Calculations on cubic Nb3Pd in Pm-3n with r²SCAN yield an electronic density of states near the Fermi level (within about 0.4 eV) of 1.063 states/eV per atom, a Voigt–Reuss–Hill shear modulus of 76.85 GPa, an E_Hill of 204.0 GPa, an elastic stiffness coefficient c11 of 359.6 GPa, an elastic stiffness coefficient c12 of 115.8 GPa and an elastic stiffness coefficient c44 of 55.94 GPa.

With HSE, we obtain for tetragonal Ca2La2Ru in P4/mmm an electronic density of states near the Fermi level (within about 0.4 eV) of 0.746 states/eV per atom.

Calculations on AlB2-type MgB2 with mBEEF yield an electronic density of states near the Fermi level (within about 0.4 eV) of 0.211 states/eV per atom.

With GGA-PBEsol, we obtain for Sc2SbAs in P4/mmm an electronic density of states near the Fermi level (within about 0.4 eV) of 0.181 states/eV per atom, a Voigt–Reuss–Hill shear modulus of 45.10 GPa, an E_Hill of 113.9 GPa, a highest Γ-point phonon frequency of the simulation cell of 271.9 cm-1, an energy relative to the composition-weighted average of ScSb and ScAs in their Fm-3m forms of 63.66 meV/atom and a Poisson's ratio from the Hill-averaged bulk and shear moduli of 0.263.

Calculations on hexagonal WSi2C3 in P6_3mc with MS-PBEl yield an electronic density of states near the Fermi level (within about 0.4 eV) of 0.286 states/eV per atom.

Calculations on triclinic LiSe3S5 in P1 with HSEsol yield an electronic density of states near the Fermi level (within about 0.4 eV) of 0.238 states/eV per atom.

With HSE, we obtain for monoclinic Ti2Bi5O12 in C2/m an electronic density of states near the Fermi level (within about 0.4 eV) of 0.129 states/eV per atom.

With HSE, we obtain for hexagonal Zr3Ti3Ge2Si in P-62m an electronic density of states near the Fermi level (within about 0.4 eV) of 0.461 states/eV per atom.

With r²SCAN, we obtain for tetragonal TaV7W2Cr2 in I4mm an electronic density of states near the Fermi level (within about 0.4 eV) of 1.171 states/eV per atom, a highest Γ-point phonon frequency of the simulation cell of 294.8 cm-1 and an energy relative to the composition-weighted average of Ta4WCr and V4WCr in their P4/mmm forms of 13.96 meV/atom.

Calculations on monoclinic Ta2NbC2N in Cm with r2SCAN+rVV10 yield an electronic density of states near the Fermi level (within about 0.4 eV) of 0.584 states/eV per atom.

Calculations on orthorhombic Sc3AlSi2 in Immm with GGA-PBEsol yield an electronic density of states near the Fermi level (within about 0.4 eV) of 0.560 states/eV per atom.

Calculations on AuAg in C2/m with AM05 yield an electronic density of states near the Fermi level (within about 0.4 eV) of 0.258 states/eV per atom.

Calculations on orthorhombic ZrMoS4 in Pmmn (+1.2% uniaxial strain parallel to [100]) with SCAN yield an electronic density of states near the Fermi level (within about 0.4 eV) of 0.547 states/eV per atom.

Calculations on Sc8Zr2ZnHg in I4/mmm with r2SCAN+SOC yield an electronic density of states near the Fermi level (within about 0.4 eV) of 1.272 states/eV per atom.

With GGA-PBEsol, we obtain for tetragonal Zr3Zn2Sn in P4/mmm an electronic density of states near the Fermi level (within about 0.4 eV) of 0.764 states/eV per atom and a highest Γ-point phonon frequency of the simulation cell of 236.3 cm-1.

Calculations on hexagonal SrPt2Al9 in P6/mmm with LDA yield an electronic density of states near the Fermi level (within about 0.4 eV) of 0.378 states/eV per atom.